First-principles data

the reaction Ni(tmeda)Cl2* → Ni(CH3N(CH3)CH2CHN(CH3)CH3)Cl2* + H* on Al/Ni-terminated NiAl(110) precovered with 11.0 H per nm², 1.64 nm² cell, tmeda: tetramethylethylenediamine by harmonic transition-state theory on rev-vdW-DF2 (remark: this method missed its lab check on clean surfaces' barriers; the surface itself rearranges; may be too fast, as any rise to the separated fragments isn't counted) => base-10 logarithm of the forward reaction rate constant in s⁻¹ at 200 °C -14.0, base-10 logarithm of the forward reaction rate constant in s⁻¹ at 300 °C -9.3, base-10 logarithm of the forward reaction rate constant in s⁻¹ at 400 °C -6.0, log10 of the reactive uptake coefficient at 300 °C, excluding site blocking by the layer -11.0
the reaction Al(N(CH3)2)3* + Ti(CH3)Cl3* → Al(N(CH3)2)3Cl* + Ti(CH3)Cl2* on Al-terminated Al3Ti(110) by harmonic transition-state theory on rev-vdW-DF2 (remark: this method missed its lab check on barriers) => common logarithm of the rate constant of the forward reaction in s⁻¹ per site, at 200 °C and unit coverages -0.8, common logarithm of the rate constant of the forward reaction in s⁻¹ per site, at 300 °C and unit coverages 1.8, common logarithm of the rate constant of the forward reaction in s⁻¹ per site, at 400 °C and unit coverages 3.5, base-10 logarithm of the per-site reverse rate constant in s⁻¹ at 300 °C and unit coverages 7.2
the reaction SiH2Br2* → SiH2Br* + Br* on Si-terminated Mo5Si3(110) by harmonic transition-state theory on optB88-vdW//rev-vdW-DF2 (remark: the same calculation in rev-vdW-DF2 missed its lab check on barriers; it probably has a faster way to split) => base-10 logarithm of the forward reaction rate constant in s⁻¹ at 200 °C 5.8, base-10 logarithm of the forward reaction rate constant in s⁻¹ at 300 °C 7.0, base-10 logarithm of the forward reaction rate constant in s⁻¹ at 400 °C 7.9, base-10 logarithm of the per-site reverse rate constant in s⁻¹ at 300 °C and unit coverages -2.7, log10 of the reaction probability per incident gas molecule at 300 °C 0.0
splitting of SiH₃CH₃* into CH₃* and SiH₃* on the silicon-terminated (111) face of NiSi₂ already carrying 9.5 adsorbed chlorine atoms per square nanometer, 1.15 nm² cell by harmonic transition-state theory on r²SCAN+rVV10//rev-vdW-DF2 (remark: the same calculation in rev-vdW-DF2 missed its lab check on clean surfaces' barriers; the surface itself rearranges; the barrier may be too high, as the path starts above the reactants' lowest state; the layer rearranges into a higher form than its reference, and a lower one may exist) => base-10 logarithm of the forward reaction rate constant in s⁻¹ at 200 °C -24.6, base-10 logarithm of the forward reaction rate constant in s⁻¹ at 300 °C -18.4, base-10 logarithm of the forward reaction rate constant in s⁻¹ at 400 °C -14.1
reaction Ni(iPr-dad)2* → Ni(iPr-dad)* + iPr-dad* on Ni/Si-terminated NiSi(010) (axes b < a < c), iPr-dad: 1,4-diisopropyl-1,4-diazabutadiene by harmonic transition-state theory on rev-vdW-DF2 (remark: this method missed its lab check on barriers; the surface itself rearranges; the barrier may be far too high, as the path may not begin at the reactant's lowest pose; the saddle is mainly another motion than the bond's breaking) => base-10 logarithm of the forward reaction rate constant in s⁻¹ at 200 °C 6.8, base-10 logarithm of the forward reaction rate constant in s⁻¹ at 300 °C 8.0, base-10 logarithm of the forward reaction rate constant in s⁻¹ at 400 °C 8.8, base-10 logarithm of the per-site reverse rate constant in s⁻¹ at 300 °C and unit coverages -15.9, log10 of the reaction probability per incident gas molecule at 300 °C 0.0
reaction Rh(C2H4)2(acac)* + H* → Rh(C2H4)2* + Hacac* on Rh(100), Hacac: acetylacetone (enol), acac: acetylacetonate by harmonic transition-state theory on r²SCAN+rVV10//rev-vdW-DF2 (remark: the same calculation in rev-vdW-DF2 missed its lab check on barriers; the saddle is only one stage's, and another may be higher; DFT didn't follow the whole path) => common logarithm of the rate constant of the forward reaction in s⁻¹ per site, at 200 °C and unit coverages -2.0, common logarithm of the rate constant of the forward reaction in s⁻¹ per site, at 300 °C and unit coverages 0.8, common logarithm of the rate constant of the forward reaction in s⁻¹ per site, at 400 °C and unit coverages 2.8, base-10 logarithm of the per-site reverse rate constant in s⁻¹ at 300 °C and unit coverages -5.4
elementary step CH₃CCH* → CH₃CC* + H* on the Al/Cu-terminated θ-CuAl₂(101) surface by harmonic transition-state theory on RPBE//rev-vdW-DF2 => base-10 logarithm of the forward reaction rate constant in s⁻¹ at 200 °C -4.0, base-10 logarithm of the forward reaction rate constant in s⁻¹ at 300 °C -0.9, base-10 logarithm of the forward reaction rate constant in s⁻¹ at 400 °C 1.2, base-10 logarithm of the per-site reverse rate constant in s⁻¹ at 300 °C and unit coverages 6.2, log10 of the reaction probability per incident gas molecule at 300 °C -8.1
SiBr₂CH₃* → CH₃* + SiBr₂* on the Si-terminated ZrSi₂(021) surface (c < a < b) by harmonic transition-state theory on RPBE//rev-vdW-DF2 => base-10 logarithm of the forward reaction rate constant in s⁻¹ at 200 °C -5.1, base-10 logarithm of the forward reaction rate constant in s⁻¹ at 300 °C -2.0, base-10 logarithm of the forward reaction rate constant in s⁻¹ at 400 °C 0.2, base-10 logarithm of the per-site reverse rate constant in s⁻¹ at 300 °C and unit coverages -4.6